Within RPBE-D3//r2SCAN+rVV10, Mo(C6H6)2 on the (0001) face of β-Si3N4 with surface densities of 6.0 nm⁻² F and 6.0 nm⁻² NH (coverage 0.67 × 10¹⁴ cm⁻², molecular state) (remark: not checked against measurements) is found to have an Ead (negative values indicate attraction to the surface) of -0.49 eV. Within scalar-relativistic CCSD(T), an isolated pair of neutral Cu and Cd atoms (lowest electronic state found, classical scattering by the repulsive part of the potential, by centre-of-mass energy) (remark: not checked against measurements) is found to have a transport cross section at 100 eV of 4.38 Å² and a transport cross section at 300 eV of 2.75 Å². a single H atom inserted into amorphous Mo2C (single cell, lowest-energy site, Mo neighbors at 1.81, 1.88 and 2.00 Å) was studied in DFT-r2SCAN (remark: a learned potential made the glass), where its q_Bader(H) equals -0.39 e, its estimated partial volume per H atom equals 2.8 Å3 and its largest displacement of any host atom (here Mo) equals 0.21 angstrom. A Zn atom (bonded to 4 O; 3.54 Å from the defect) at an O vacancy holding one H (charge -1; as H on metal; the missing O was bonded to 1 In, 1 Ga and 2 Zn; nearest metals Zn at 2.0 Å, Ga at 2.0 Å, In at 2.1 Å, Zn at 2.3 Å and Zn at 3.4 Å) in amorphous 1:1:2 indium-gallium-zinc oxide was studied in DFT-r2SCAN (remark: such values missed their lab check; a learned potential made the glass; it may ionize in a larger cell; metals trap two of the electrons, and in HSE06 such forms are almost never as stable as charge +1), where its zinc-67 quadrupolar coupling C_Q equals 25.6 MHz and its ηQ equals 0.87. Within r2SCAN with half a core hole, an O atom (neighbours Ga at 1.83 Å (which has 4 O), Zn at 1.91 Å (3 O), In at 2.14 Å (6 O)) in amorphous InGaZnO4 of low density (5.24 g/cm³) (defect-free, quenched sample 3, 1 eV broadening, energy scale calibrated to ZnO's measured peak) (remark: such values missed their lab check; a learned potential made the glass) is found to have an O K-edge XANES onset energy at σ = 0.25 Mb of 532.35 eV, a normalized first moment of the O K-edge XAS spectrum over 528–548 eV of 538.83 eV, an E_peak (O K-edge XAS, peak 1 of 4) of 534.5 eV, a photon energy of O K-edge absorption peak 2 of 4 of 536.0 eV, an O K-edge absorption peak energy (3rd of 4 peaks) of 539.3 eV and an energy position of peak 4 of 4 in the O K-edge X-ray absorption near-edge structure of 541.6 eV. Within r2SCAN + Boltzmann transport with electron-phonon scattering, Heusler Ni2ScAl (remark: this method missed its lab check on Hall coefficients for a constant mean free path) is found to have a weak-field ordinary Hall coefficient at 295 K of 1.74 ×10⁻¹⁰ m³/C and a Hall mobility limited by electron-phonon scattering at T = 295 K of 13 cm2/V·s. Within r2SCAN+rVV10//rev-vdW-DF2, the decomposition of surface-bound CHNH to surface-bound CNH and hydrogen adatom on Ir(111) (remark: not checked against measurements) is found to have a reaction energy for separately adsorbed reactants and products of 0.09 eV. wurtzite-type ZnO ((0001) film biaxially strained by +2%, P reversal in 48 f.u., lowest path found, path unconstrained) was studied in DFT-PBEsol (remark: not checked against measurements), where its ferroelectric switching energy barrier equals 52.3 meV per formula unit. electron-impact ion-pair formation from gas-phase GaH3(NH3) producing GaH3⁻ and NH3⁺ was studied in PBE0-D3(BJ)//ωB97X-D3(BJ) (remark: not checked against measurements), where its reaction threshold energy from thermochemistry at 0 K equals 10.50 eV. solid Zr(C11H23N2)(C5Me5)(Me)2 (C11H23N2 has SMILES CCN=C([N-]C(C)(C)C)C(C)(C)C) (molecular crystal, P21/c, Z = 4 (primitive cell), ordered model of the disordered structure) was studied in r2SCAN+rVV10//rev-vdW-DF2 (remark: the same calculation in rev-vdW-DF2 missed its lab check on differences between like compounds), where its sublimation energy at 0 K without ZPE equals 140.1 kJ/mol and its ΔH_subl at 298 K (est., static energy less 2RT) equals 135.1 kJ/mol. Within optB88-vdW//rev-vdW-DF2, the reaction CH3C* → CH3* + C* on Mo/N-terminated β-Mo2N(001) (remark: not checked against measurements) is found to have a reaction energy for separately adsorbed reactants and products of -0.18 eV. a short-circuited Pt(111)/wurtzite Al0.67Sc0.33N(0001)/Pt(111) capacitor (12 cation layers, ordered zigzag chains of the minority cation, mismatch taken up by straining the fcc Pt, abrupt interfaces, no domain walls) was studied in RPBE on r2SCAN+rVV10 geometries (remark: not checked against measurements), where its electric field across the film thickness (negative when opposing the polarisation) equals 1.1 MV/cm. Within RPBE, one adsorbed Mo atom on an Re(0001) substrate (remark: the same calculation in r2SCAN+rVV10 missed its lab check on barriers) is found to have a surface migration energy by the hopping mechanism, easiest direction of 0.310 eV. Within DLPNO-CCSD(T)/CBS//B3LYP-D4 plus ωB97M-V/SMD solvation, the aqueous reaction H2O2 + SiH(SiH3)(OSiH3)2 → H2O + Si(OH)(SiH3)(OSiH3)2 (undissociated molecules at 1 mol/L in pure water, no explicit solvent) (remark: checked against only a few measurements) is found to have a ΔG at 25 °C of -460.5 kJ/mol. gaseous HfCl3(OiPr) was studied in PBE0-D3(BJ), where its magnitude of the dipole moment equals 3.66 D, its HOMO level equals -8.93 eV, its calculated HOMO-LUMO energy gap equals 7.72 eV, its zero-point vibrational correction equals 266.9 kJ/mol, its standard absolute molar entropy, 298 K equals 484 J/(mol K) and its strongest IR band position (harmonic) equals 1200 cm-1. A C atom (bonded to O and Mn; one of 10 alike) of gaseous dimanganese decacarbonyl (Mn2(CO)10) (isolated molecule) was studied in r2SCAN on r2SCAN+rVV10 geometries, where its ground-state Bader charge of C equals 0.95 e, its Bader atomic charge q(C) in the core-hole final state, hole charge counted equals 0.36 e and its initial-state ΔBE(C 1s) range across like atoms (max − min) equals 0.23 eV.